First-principles data

rev-vdW-DF2 gives TaPtF6 in C2/m a volume of 15 Å³ per atom.
HISS predicts that Mo5W3 in Imm2 (at the lattice parameters of Nb3Mo5) has a computed band gap of 0.0 eV.
PBE+U gives Ni5Na2Ge4O14 in P-1 a volume of 13 Å³ per atom.
PET-OMAD-S (machine-learned potential) predicts that Al8Ni2Nb in Immm (ε_biax = +4.5% in the (100) plane) has a volume of 15 Å³ per atom.